DFT results

With rev-vdW-DF2, we obtain for substitutional N at a site 1.8 Å below the Rh(100) surface (nitrogen relaxes away from the ideal site) (remark: this method missed its lab check on pure metals) a substitution energy (N taken from gaseous NH3 minus 3/2 H2, Rh returned to solid Rh) of 1.51 eV and a segregation energy (from the like site 3.7 Å deep, negative if this site is favored) of -2.08 eV.
Calculations on N in place of one Mo atom 0.1 Å below the Mo/Si-terminated tetragonal MoSi2(110) surface (N relaxes off the site) with rev-vdW-DF2 (remark: this method missed its lab check on pure metals; metastable, as the impurity lies over 1 eV lower away from the site) yield a substitution energy (N taken from gaseous NH3 minus 3/2 H2, Mo returned to solid Mo) of 2.03 eV and a segregation energy (from the like site 4.6 Å deep, negative if this site is favored) of -2.84 eV.
Calculations on O in place of one Ni atom 2.1 Å below the Al/Ni-terminated NiAl(110) surface (O relaxes off the site) with rev-vdW-DF2 (remark: this method missed its lab check on pure metals; metastable, as the impurity lies lower away from the site) yield a substitution energy (O taken from gaseous H2O minus H2, Ni returned to ferromagnetic solid Ni) of 1.07 eV and a segregation energy (from the like site 4.2 Å deep, negative if this site is favored) of -0.02 eV.
Calculations on substitutional Cu at the Ta site 4.0 Å below the Al-terminated Al3Ta(110) surface with BEEF-vdW on rescaled rev-vdW-DF2 geometries (remark: the same calculation in rev-vdW-DF2 missed its lab check on pure metals) yield a substitution energy (Cu taken from solid Cu, Ta returned to solid Ta) of 1.52 eV.
Calculations on Ti in place of one Co atom 0.7 Å below the Si-terminated CoSi2(111) surface with BEEF-vdW on rescaled rev-vdW-DF2 geometries (remark: the same calculation in rev-vdW-DF2 missed its lab check on pure metals; the thin clean slab is slightly more stable with its upper planes slid) yield a substitution energy (Ti taken from solid Ti, Co returned to ferromagnetic solid Co) of 0.81 eV.
With rev-vdW-DF2, we obtain for a single Pt-for-Cu substitution in the uppermost atomic plane of Cu(100) (remark: this method missed its lab check on pure metals) a substitution energy (Pt taken from solid Pt, Cu returned to solid Cu) of -0.33 eV and a segregation energy (from the like site 5.4 Å deep, negative if this site is favored) of 0.22 eV.
With RPBE on rescaled rev-vdW-DF2 geometries, we obtain for substitutional As at a site 0.7 Å below the Mo(111) surface (remark: the same calculation in rev-vdW-DF2 missed its lab check on pure metals) a substitution energy (As taken from gaseous AsH3 minus 3/2 H2, Mo returned to solid Mo) of -1.34 eV and a segregation energy (from the like site 5.2 Å deep, negative if this site is favored) of -1.73 eV.
With BEEF-vdW on rescaled rev-vdW-DF2 geometries, we obtain for C in place of one N atom 4.8 Å below the N-terminated ε-TaN(10-11) surface (remark: the same calculation in rev-vdW-DF2 missed its lab check on pure metals; run without spin, though it may be magnetic) a substitution energy (C taken from gaseous CH4 minus 2 H2, N returned to gaseous NH3 minus 3/2 H2) of 1.71 eV.
With r²SCAN+rVV10 on rescaled rev-vdW-DF2 geometries, we obtain for one Hf atom replacing one Al atom 1.1 Å under the Al-terminated (110) face of Al3Ti (remark: the same calculation in rev-vdW-DF2 missed its lab check on pure metals) a substitution energy (Hf taken from solid Hf, Al returned to solid Al) of 0.57 eV and a segregation energy (from the like site 4.0 Å deep, negative if this site is favored) of 0.01 eV.
With r²SCAN+rVV10 on rescaled rev-vdW-DF2 geometries, we obtain for substitutional Zn at the Ni site 0.5 Å below the Ni/Si-terminated NiSi(111) surface (cell edges b₀ < a₀ < c₀) (remark: the same calculation in rev-vdW-DF2 missed its lab check on pure metals) a substitution energy (Zn taken from solid Zn, Ni returned to ferromagnetic solid Ni) of 0.67 eV and a segregation energy (from the like site 4.0 Å deep, negative if this site is favored) of -1.42 eV.
Calculations on substitutional Hf at a site 2.2 Å below the Ti(0001) surface with RPBE on rescaled rev-vdW-DF2 geometries (remark: the same calculation in rev-vdW-DF2 missed its lab check on pure metals; magnetic, but relaxed without spin) yield a substitution energy (Hf taken from solid Hf, Ti returned to solid Ti) of 0.19 eV.
With rev-vdW-DF2, we obtain for substitutional Cu at the Al site 4.2 Å below the Al/Ru-terminated RuAl(110) surface (remark: this method missed its lab check on pure metals) a substitution energy (Cu taken from solid Cu, Al returned to solid Al) of 2.18 eV.